With DFT-LDA, we obtain for neutral Si(Co) in tetragonal YCoSi (space group P4/nmm, No. 129) (24 atoms per supercell, pure elements as reference) (remark: doubtful: it includes the strain energy of another functional's geometry) a formation energy of 0.95 eV.

With GW (G0W0@PBEsol), we obtain for 1T-calcium iodide a theoretical minimum direct band gap of 5.950 eV.

Calculations on the (110) surface of tetragonal Mg₂PtSn (space group P4/mmm, No. 123) (8.9-Å-thick slab) with GGA-PBEsol (remark: doubtful) yield a density of electronic states g(E) within roughly 0.2 eV on either side of the Fermi level of 0.440 states/eV per atom.

Calculations on TcCl3 (space group R-3m) with HSE06+D3(BJ) (remark: doubtful: the cells may be in different spin or electronic states, so their differences needn't come from the stated change) yield a theoretical maximum bandgap in the neighbourhood of the Fermi energy of 1.265 eV and a theoretical ε(lowest unoccupied) − ε(highest occupied) of 1.265 eV.

With PET-OMAD-S (machine-learned potential), we obtain for the (100) surface of orthorhombic ordered In₀.₂Ga₀.₈As₀.₈Sb₀.₂ (space group Imm2, No. 44) (4.1-Å-thick slab) a specific surface energy of 0.50 J/m².

Calculations on tetragonal TiVGe (space group I4/mmm, No. 139) with PET-OMat-S (machine-learned potential) yield a lowest Γ-point phonon frequency excluding acoustic modes (imaginary reported as negative) of 120.1 cm⁻¹.

Calculations on monoclinic ordered ZnZr₀.₅Ti₁.₅O₅ (space group Cm, No. 8) with rigid-ion Morse (force field) yield a V/N of 12.1 Å3/atom.

Calculations on a neutral Cu-on-In antisite in CuInAl4O8 (space group F-43m) (56-atom cell) with SCAN+rVV10 yield a total magnetic moment per cell of 2 μB and a maximum local spin moment of 0.357 μB.

Calculations on As substituting for Ge (site 3 of 5) in SnGe5Si8 (space group Imm2) (1 in 10) with DFT-LDA (remark: doubtful: it includes the strain energy of another functional's geometry) yield an energy of substitution of 0.49 eV.

With LAK, we obtain for S(Br) in antifluorite potassium hexabromoosmate(IV) (16.7% S doping) (remark: doubtful: a missing or small moment may come from starting with too little spin, or none) a spin polarisation in the vicinity of the Fermi level of 55.11 %, a total magnetic moment per cell of 1.011 μB and a maximum local spin moment of 0.782 μB.

With PBEsol+D3(BJ), we obtain for the (110) surface of orthorhombic Si₄C₃Ge (space group Pmc2₁, No. 26) (8.6-Å-thick slab) a conduction band minimum below the vacuum level of 4.19 eV.

With HSE, we obtain for the (112̄0) surface of rhombohedral Y₂PtTe (space group R3m, No. 160) (6.2-Å-thick slab) an ionization potential (IP) of 3.28 eV.

Calculations on N(O) in fluorite plutonium(IV) oxide (site fraction 1/16) with HSE yield a total magnetic moment per cell of 31 μB and a maximum local spin moment of 3.632 μB.

Calculations on a neutral Hf-on-Sc antisite in ScHf2ZrN4 (space group P2/m) (32-atom cell) with r²SCAN yield a mean outward NN displacement Δr around the defect of -0.011 angstrom and a largest atomic shift in the host crystal of 0.025 angstrom.

Calculations on the (010) surface of orthorhombic Ag₂In (space group Pnma, No. 62) (6.3-Å-thick slab) with DFT-LDA (remark: doubtful: it includes the strain energy of another functional's geometry) yield a specific surface energy of 1.03 J/m².

With vdW-DF2, we obtain for neutral Se(S) (next to 6 Cd) in trigonal Cd₂SnS₂Se (space group P3m1, No. 156) (24 atoms/cell) a theoretical ε(lowest unoccupied) − ε(highest occupied) of 0.000 eV.

With DFT-LDA, we obtain for Sc3Ga (space group P63/mmc) (remark: doubtful: it includes the strain energy of another functional's geometry) an enthalpy of formation of -0.35 eV/atom.

Calculations on NbMoWCrN2 (space group P4mm) with SCAN+rVV10 (remark: doubtful: it includes the strain energy of another functional's geometry) yield a mixing energy relative to NbMo₂CrN₂ and NbW₂CrN₂ in the P4mm structure of -8.569 meV/atom.

Calculations on the (10-10) surface of Ag7Cu2 (space group P-3m1) (9.8 Å film) with GGA-PBEsol yield an E_vac − E_F of 4.44 eV.

With r²SCAN-L, we obtain for tetragonal V₅Cr₄ (space group I4/mmm, No. 139) a density of electronic states g(E) within roughly 0.2 eV on either side of the Fermi level of 1.005 states/eV per atom.

Calculations on tetragonal Zr₅Fe₄Co (space group P4/mmm, No. 123) with r²SCAN yield a theoretical VBM–CBM gap of 0.00 eV.

Calculations on the (010) surface of Tl2Cu2HfSe4 (space group C2/m) (7.7 Å film) with HSE yield a theoretical VBM–CBM gap of 1.84 eV.

Calculations on U4Co3PtSn2 (space group Amm2) with GGA-PBEsol yield an enthalpy of formation of -0.22 eV/atom.

With rMS-RPBEl, we obtain for the (001) surface of orthorhombic La₃GeS₂ (space group Immm, No. 71) (12.5-Å-thick slab) a density of electronic states g(E) within roughly 0.2 eV on either side of the Fermi level of 0.347 states/eV per atom.